DFT results

| crystal | space group | case | method | remark | isotropic ¹⁷⁷Hf hyperfine coupling a [MHz] | axial ¹⁷⁷Hf hyperfine coupling b (A∥ = a + 2b) [MHz] |
|---|---|---|---|---|---|---|
| o-HfO2 | Pca21 | F_O–V_O center, charge 0, spin 1/2, on the O site with 3 Hf at a mean 2.10 Å and the O site with 4 Hf at a mean 2.18 Å, about C1 symmetry, nucleus: Hf with 6 O at 2.09 to 2.23 Å, 3.33 Å from the atom with the most spin | r2SCAN on HSE06 geometries | hardly checked against measurements for such a metal; the electron may be partly the host's own; the orbital term is left out, and may be large; the isotropic part lacks core polarization | -21.9 | 4.22 |
| HfZrO4 | Pc | N_O–Sc_Hf center, polar orthorhombic phase, Hf and Zr in alternate (001) planes, charge +1, spin 1/2, on the O site with 2 Hf and 1 Zr at a mean 2.11 Å, about C1 symmetry, nucleus: Hf with 7 O at 2.08 to 2.29 Å, 3.1 Å from the atom with the most spin | PBEsol on HSE06 geometries | the isotropic part lacks core polarization | 29.3 | 3.07 |